LiNi2CrO4 (Cmmm, no. 65) / r²SCAN+U / V/N 9.0 Å^3/atom
Sr4Cd3Se7 (R3, no. 146) / r²SCAN+rVV10 / V/N 27.2 Å^3/atom